Calculated properties

r²SCAN predicts that substitutional nitrogen (N_O) near the interface in an amorphous HfO₂-on-InGa₃Zn₂O₈ stack, both layers amorphous (site in the amorphous InGa₃Zn₂O₈ film, 1.5 Å off interface 1, bonds to 2 gallium and 1 hafnium) (remark: one site in one model; one charge is only metastable; the glass itself may hold the carrier; includes a wider rearrangement of the stack; not converged with the cell's size; the same calculation in HSE06 missed its lab check) has a transition level above valence band of amorphous InGa3Zn2O8 (+1/0) of 2.34 eV and a transition level above valence band of amorphous InGa3Zn2O8 (+1/-1) of 1.76 eV.